First-principles data

With r2SCAN on r2SCAN+rVV10 geometries, we obtain for intact adsorbed benzaldehyde on dried amorphous SiO2 surface with strained, exposed Si and a free OH density of 1.4 nm⁻² (coverage = 0.69/nm2) (remark: one small patch, and a learned potential made the glass; the surface is metastable, as it has a lower form; at best metastable, as a reacted form is lower) a vacuum-level shift upon adsorption (vs. the adsorbate-free surface) of -0.93 eV.